DFT results

compound; symmetry; functional; result
La2Cu2O5; C2/m; r²SCAN; 46 component of the elastic stiffness tensor in Voigt notation -29.5 GPa
HfCoSi3; Cmmm; r²SCAN; "11 component of the elastic stiffness tensor in Voigt notation 288 GPa; 12 component of the elastic stiffness tensor in Voigt notation 111 GPa; 13 component of the elastic stiffness tensor in Voigt notation 92.8 GPa; 22 component of the elastic stiffness tensor in Voigt notation 393 GPa; 23 component of the elastic stiffness tensor in Voigt notation 88.4 GPa; 33 component of the elastic stiffness tensor in Voigt notation 272 GPa"
Nb4V2Mo3; P-3m1; r²SCAN; "11 component of the elastic stiffness tensor in Voigt notation 269 GPa; 12 component of the elastic stiffness tensor in Voigt notation 147 GPa; 13 component of the elastic stiffness tensor in Voigt notation 154 GPa; 33 component of the elastic stiffness tensor in Voigt notation 250 GPa; 44 component of the elastic stiffness tensor in Voigt notation 81.0 GPa; 14 component of the elastic stiffness tensor in Voigt notation 26.9 GPa"
SrCaZn; P4/nmm; r²SCAN; "11 component of the elastic stiffness tensor in Voigt notation 45.5 GPa; 12 component of the elastic stiffness tensor in Voigt notation 10.5 GPa; 13 component of the elastic stiffness tensor in Voigt notation 12.9 GPa; 33 component of the elastic stiffness tensor in Voigt notation 37.0 GPa; 44 component of the elastic stiffness tensor in Voigt notation 11.9 GPa; 66 component of the elastic stiffness tensor in Voigt notation 17.6 GPa"